Calculated properties

AlB3As4 in P-43m by revTPSS -> mixing energy relative to AlAs and BAs in the F-43m structure 213.0 meV atom⁻¹
AlBAs2 in P-4m2 by revTPSS (remark: doubtful: the cell and its end members may not have kept one structure) -> mixing energy relative to AlAs and BAs in the F-43m structure 220.2 meV atom⁻¹